Simulation summary

- initially bare Si(100), with buckled dimers (p(2×2)), after adsorbing 5.1 I per nm², reaction I(g) → I(surface), 1.18 nm² cell: RPBE//r²SCAN+rVV10 (remark: r2SCAN+rVV10 missed its lab check on metals) avg. reaction energy, zero to current coverage -2.42 eV
- restructured clean m-ZrO$_2$(001) after substituting 2 Br for each of 5.6 O atoms per nm², reaction O(surface) + 2 HBr(g) → 2 Br(surface) + H2O(g), 1.07 nm² cell: RPBE//r²SCAN+rVV10 (remark: not checked against measurements; a rebuilt layer, which a real surface needn't reach) avg. reaction energy, zero to current coverage -0.43 eV, mean ΔE$_{rxn}$ from 2.8 nm⁻² up to this coverage 0.06 eV
- initially unpassivated rhodium (100) surface with bromine adsorbed to an areal density of 0.9 atoms/nm², reaction 1/2 Br2(g) → Br(surface), 1.15 nm² cell: RPBE//r²SCAN+rVV10 (remark: r2SCAN+rVV10 missed its lab check) avg. reaction energy, zero to current coverage -1.87 eV
- initially bare β-Si$_3$N$_4$(10-10) surface at an adsorbed H coverage of 4.5 nm⁻², reaction 1/2 H2(g) → H(surface), 1.32 nm² cell: rev-vdW-DF2//r²SCAN+rVV10 (remark: not checked against measurements; a rebuilt layer, which a real surface needn't reach) avg. reaction energy, zero to current coverage -1.58 eV, mean ΔE$_{rxn}$ from 3.0 nm⁻² up to this coverage -1.62 eV
- (10-10) surface of GaN, capped with one OH per top-layer Ga and one H per top-layer N, after uptake of 8.1 HCl per nm², reaction HCl(g) → HCl(surface, split or whole), 0.99 nm² cell: r²SCAN+rVV10 (remark: not checked against measurements; a rebuilt layer, which a real surface needn't reach) avg. reaction energy, zero to current coverage -1.12 eV, mean ΔE$_{rxn}$ from 6.1 nm⁻² up to this coverage -1.13 eV
- initially unpassivated aluminum (100) surface with bromine adsorbed to an areal density of 6.3 atoms/nm², reaction Br(g) → Br(surface), 1.27 nm² cell: RPBE//r²SCAN+rVV10 (remark: r2SCAN+rVV10 missed its lab check; a rebuilt layer, which a real surface needn't reach) avg. reaction energy, zero to current coverage -2.68 eV
- initially unpassivated palladium (111) surface with fluorine adsorbed to an areal density of 7.6 atoms/nm², reaction 1/2 F2(g) → F(surface), 0.79 nm² cell: rev-vdW-DF2//r²SCAN+rVV10 (remark: r2SCAN+rVV10 missed its lab check; a rebuilt layer, which a real surface needn't reach; its electronic state is in doubt; r2SCAN+rVV10's magnetism here may be an artefact) avg. reaction energy, zero to current coverage -2.06 eV, mean ΔE$_{rxn}$ from 5.1 nm⁻² up to this coverage -1.96 eV
- rearranged form of bare C54-TiSi2(001), after adsorbing 11.5 S per nm², reaction H2S(g) → S(surface) + H2(g), 1.57 nm² cell: r²SCAN+rVV10 (remark: not checked against measurements; a rebuilt layer, which a real surface needn't reach) avg. reaction energy, zero to current coverage -1.36 eV